crystal	case	method	length of the Ir–N bond that is cleaved in the reaction [Å]	MBO of the Ir–N bond that breaks in the reaction	length of the H–O bond that is cleaved in the reaction [Å]	MBO of the H–O bond that breaks in the reaction	Ir-O bond distance (bond that forms during the reaction) [Å]	Mayer bond order (MBO) of the Ir–O bond created during the reaction
the product complex of the gas-phase protolysis Ir(Me-amd)(CO)2 + CH3OH → Ir(CH3O)(CO)2 + HMe-amd	singlet; HMe-amd: N,N'-dimethylacetamidine, Me-amd: N,N'-dimethylacetamidinate	ωB97X-D3(BJ)	2.13	0.43	1.67	0.14	2.01	0.56